Calculated properties

compound; space group; case; functional; total spin magnetic moment of the cell [Bohr magnetons]; largest atomic spin magnetic moment [Bohr magnetons]
NbCsP₂O₈; No. 12; neutral hydrogen at an interstitial site, periodic cell with 36 atoms; r2SCAN; 1; 0.241